DFT results

We ran r²SCAN+rVV10 on C24H16F4N2O4 (P-1) and found that its cell volume per atom is 9.5 Å³/atom. We ran r²SCAN on orthorhombic CoNi2Zn8 (Immm) and found that its cell volume per atom is 12.9 Å³/atom.